Simulation summary

Crystal, Space group, Case, Method, Remark, Result, expt.
ordered Hf₀.₅Zr₀.₅O₂, "P4̄m2, No. 115", -0.8% isotropic strain within the (110) plane, GW (G0W0 from PBE), -, theoretical direct band gap 5.963 eV, -
zirconium silicon sulfide, "P4/nmm, No. 129", +0.8% isotropic strain within the (110) plane, DFT (r2SCAN), -, ΔE vs. the undeformed cell 1.925 meV per atom; mean biaxial stress (tension positive) 2.264 GPa, -
Sn3CdO4, P3m1, -, rev-vdW-DF2, -, V/N 18.5 A^3/atom, -
ordered Hg₀.₅Zn₀.₅Te, "P3m1, No. 156", -, vdW-DF-cx, -, formation enthalpy -0.18 eV/atom, -
As₆GaIn₆P, "R3m, No. 160", -, PET-OMat-S (machine-learned potential), -, C44 24.05 GPa; νH 0.273; empirically estimated Vickers hardness 4.077 GPa; polycrystalline P-wave velocity 4.086 km s⁻¹; vt (polycrystal) 2.284 km s⁻¹; θD from the mean sound velocity 248.1 K, -
Cd₂ZnO₃ (cadmium zinc oxide), "Imm2, No. 44", -, DFT (PBE), -, theoretical band gap 0.00 eV, -
molybdenum mononitride, "P6₃/mmc, No. 194", -, DFT (LDA), -, mean density of states in a window of roughly ±0.2 eV centred on EF 0.383 states/eV per atom, -
GeSb₂Se₄, -, "2D sheet, under an in-plane biaxial strain of +1.6%", rev-vdW-DF2, -, average distance from each atom to its closest neighbor 2.798 Å; thickness t measured between outermost atomic centres 10.35 Å; shortest Se nearest-neighbour distance 2.658 Å; maximum distance from Se to its first-shell neighbors 3.011 Å, -
ordered SnS₀.₅Se₀.₅, "Amm2, No. 38", lattice parameters set to Pb₂SSe values, rev-vdW-DF2, -, me* 0.14 m0, -
lutetium tantalate, "Pmn2₁, No. 31", -, DFT (PBEsol), doubtful, hole eff. mass (directional harmonic avg.) 2.941 m0, -
wurtzite aluminum phosphide, "P6₃mc, No. 186", -, HSE03, -, theoretical direct band gap 2.964 eV, "AlP (zincblende, F-43m): smallest direct gap = 3.62 eV (298 K)"
CGeSi₆, "Pm, No. 6", uniaxially strained by +0.8% along [010], DFT (PBEsol), -, maximum distance from C to its first-shell neighbors 2.080 Å; strain averaged over the two transverse directions -0.174 %, -